MgHgTe2 (R3m), (10-14) surface, ending in half a plane of MgHg over 2 Te, from the bulk band edges | HSE | CBM depth below vacuum: 4.93 eV
CaV1.75Sc0.25O4 (P21/c), randomly mixed alloy | r²SCAN+U | V/N: 10.7 Å3/atom